Simulation summary

(101)-oriented alpha-cristobalite SiO2 with 4.9 Q3 Si-OH surface sites per nm², band of the antisymmetric Si-O stretch of O bonded to two Si (one mode per cell) at the reacting site before the step O-SiH3* + H2O → O-SiH2(OH)* + H2 (earlier: SiH3(NiPr2) binds at O-H and loses NiPr2 as HNiPr2), 1.6 nm² cell; DFT (PBEsol) (remark: not checked against measurements); surface-normal component of the infrared intensity per cell: 240 km/mol